First-principles data

## Hf₂Si [I4/mcm], Ta on the Hf site (Ta(Hf)), 1 out of 16
rev-vdW-DF2 results
electronic density of states near the Fermi level (within about 0.4 eV): 0.442 states/eV per atom

## MgBe2Zn2S5 [R3m], (11-20) surface, 3.7 Å film
r2SCAN+D3(BJ) results
calculated smallest valence-to-conduction band gap at the same k-point: 3.775 eV

## PdZn₅, (010)-oriented film, film thickness ~12 Å
r2SCAN meta-GGA results
electronic density of states near the Fermi level (within about 0.2 eV): 0.250 states/eV per atom

## AgMnSe₂ [R3m], (11-20) surface, film thickness 5.5 Å
GGA-PBEsol results
remark: not the ground state
electron work function: 4.83 eV

## wurtz-stannite Cu₂HgSiSe₄, Sb on the Hg site (Sb(Hg)), 1 out of 4
HSE06 hybrid DFT results
remark: doubtful: it includes the strain energy of another functional's geometry
substitution energy: 1.93 eV

## AgC4N3 [Cm], Co substituting for Ag, 1 in 4
OFR2 results
net spin magnetic moment per cell: 2 μ_B
maximum site-projected spin moment: 1.831 μ_B

## cubic MgO₂, As on the Mg site (As(Mg)), 1 out of 16
r2SCAN meta-GGA results
remark: doubtful: the cell's symmetry or starting geometry may have kept it from a lower structure
average nearest-neighbor distance at the 6-coordinate dopant site: 2.151 angstrom

## RbKMg₂Bi₂ [P4mm], neutral vacancy on the Rb sublattice (V(Rb)), 24-atom supercell, referenced to the pure elements
r2SCAN meta-GGA results
ΔEf: 1.90 eV

## InAl₄P₃Sb₂ [R3m], (11-20) surface, film thickness 6.2 Å
sX-LDA results
calculated band gap: 0.55 eV

## SrPtSb [P-6m2], (11-20) surface, 4.5 Å film
PET-MAD-S 1.6 (machine-learned potential) results
surface energy per unit area: 0.79 J/m²

## MgLa₂Co₂ [Immm], (010) surface, film thickness 11.4 Å
GGA-PBEsol results
electronic density of states near the Fermi level (within about 0.2 eV): 0.901 states/eV per atom

## Hf2MoZn2 [Cmmm]
BEEF-vdW results
electronic density of states near the Fermi level (within about 0.2 eV): 0.816 states/eV per atom

## Na₂GeSe₃ [P2₁/c], P on the Se site (P(Se)) (site 2 of 3), 1 out of 12
r2SCAN+D3(BJ) results
remark: doubtful: it includes the strain energy of another functional's geometry
substitution energy: 2.37 eV

## CsFeGaF6 [P312]
r2SCAN meta-GGA results
calculated band gap: 1.12 eV

## CaLa2RuO6 [P21/c], neutral Ca-on-Ru antisite, 40-atom cell, from the pure elements
r2SCAN+D3(BJ) results
remark: doubtful: it includes the strain energy of another functional's geometry
ΔEf: -3.40 eV

## SrSnSeTe [Pmm2]
r2SCAN+rVV10 results
calculated largest gap near EF: 0.584 eV
calculated HOMO-LUMO gap: 0.584 eV

## PdNb2S4Se2 [C2/m], Al substituting for Pd, 1 in 5
HSE06+D3(BJ) results
electronic density of states near the Fermi level (within about 0.4 eV): 0.119 states/eV per atom

## BaZrO₃ [I4/mcm], Ti on the Ba site (Ti(Ba)), 1 out of 6
r2SCAN+D3(BJ) results
net spin magnetic moment per cell: 2 μ_B
maximum site-projected spin moment: 1.337 μ_B

## PtNiSi₂ [P2₁/m]
WC results
calculated band gap: 0.00 eV

## Mg₂HfO₄ [C2/m], (100) surface, film thickness 15.8 Å
DFT-LDA results
electron affinity: 2.58 eV

## Co₂Ni₂IrAl₅ [C2/m]
MACE-MPA-0 (machine-learned potential) results
modulus of rigidity (Hill average): 83.75 GPa
Young's modulus (Voigt–Reuss–Hill average): 218.9 GPa
Γ-point frequency of the computational cell's topmost phonon branch: 358.9 cm^-1
ΔE_mix vs. C2/m Co₂Ni₃Al₅ and C2/m Co₂Ir₃Al₅: 0.633 meV atom⁻¹
Hill-averaged Poisson ratio: 0.306
aggregate compressional wave velocity VP: 6.286 km/s

## AuInSn [Cm], neutral Sn self-interstitial (Snᵢ), 36-atom supercell, referenced to the pure elements
optB88-vdW results
remark: doubtful: it includes the strain energy of another functional's geometry
ΔEf: 2.34 eV

## Sr₂MgGa₇ [P-4m2], neutral vacancy on the Ga sublattice (V(Ga)) (site 2 of 5), simulation box of 30 atoms
r2SCAN meta-GGA results
electronic density of states near the Fermi level (within about 0.4 eV): 0.273 states/eV per atom

## InAlSe3 [R3m], sheet, 2 layers
DFT-LDA results
cleavage energy Ecl: 0.28 J/m²

## Ta₂NbO₆ [P4₂/mnm]
GGA-PBEsol results
bulk modulus B0: 256 GPa

## MoRh₃Zn₂ [P4/mmm], (110) surface, film thickness 6.0 Å
HSE06 hybrid DFT results
remark: doubtful: it includes the strain energy of another functional's geometry
surface energy per unit area: 2.17 J/m²

## Mg3IrZn8 [P3m1], neutral Zn-on-Mg antisite (next to 1 Ir, 3 Mg and 12 Zn), 36-atom cell, from the pure elements
r2SCAN+SOC results
remark: doubtful: it includes the strain energy of another functional's geometry
ΔEf: 0.78 eV

## Co₇Ni [Fm-3m]
r2SCAN meta-GGA results
a-axis lattice constant: 7.007 angstrom

## Ga₄BP₅ [R3m]
r2SCAN meta-GGA results
volume: 18.5 Å³/atom

## Ba2ZnSi3 [Fmmm]
vdW-DF-cx results
electronic density of states near the Fermi level (within about 0.4 eV): 0.424 states/eV per atom

## Pd₅In [R32], neutral vacancy on the Pd sublattice (V(Pd)) (next to 3 In and 9 Pd), simulation box of 24 atoms
HISS results
electronic density of states near the Fermi level (within about 0.4 eV): 0.435 states/eV per atom

## BiSbTe₃ [Pmn2₁]
TM results
calculated band gap: 0.58 eV